Simulation summary

With r²SCAN, we obtain for B_Ga in alpha-gallium nitride (charge +1, C3v symmetry, local vibrational mode: the 3rd highest of 6, mostly of atoms other than the defect's B, in a phonon gap) (remark: its lab check passed, but had no case like this) a mode frequency (harmonic) of 503 1/cm.
With r²SCAN+rVV10//rev-vdW-DF2, we obtain for the reaction SiH3CH3* → CH3* + SiH3* on Ru/Si-terminated CsCl-type RuSi(110) precovered with 6.2 CO per nm² (in-plane cell area 0.97 nm²) (remark: the same calculation in rev-vdW-DF2 missed its lab check on clean surfaces' barriers; the surface itself rearranges) an Ea,rev (from separately adsorbed products) of 1.42 eV, an energy of the activated complex relative to the reactant in the gas phase of 0.25 eV and a difference in gas-referenced transition-state energy between the covered and clean surfaces (covered − clean) of 0.66 eV.